At the DFT-PBE level, cubic NbCrPbSrO₆ (F4̄3m, cubic) (remark: doubtful) shows a m_h* (harmonic average over directions) of 2.566 m_0.
At the DFT-PBEsol level, monoclinic ordered ZnSn₀.₅Ge₀.₅O₃ (C2/m, monoclinic) (+2% uniaxial deformation along [001]) (remark: doubtful) shows a m_h* (harmonic average over directions) of 3.865 m_0.
According to DFT (r2SCAN), tetragonal CdPbCs₂Br₆ (P4/mmm, tetragonal) has a m_h* (harmonic average over directions) of 0.229 m_0.
At the DFT-PBEsol level, trigonal GeSi₅C₆ (P3m1, trigonal) shows a m_h* (harmonic average over directions) of 0.600 m_0.